Simulation summary

ordered SrHf₀.₅Zr₀.₅O₃ [I4/m], (001) plane strained biaxially by +0.8% / MACE-MPA-0 (machine-learned potential) / volume per atom 14.3 Å³/atom